Sc2ZnGa (space group P4/mmm)
functional: SG4
θD from elastic constants: 387.8 K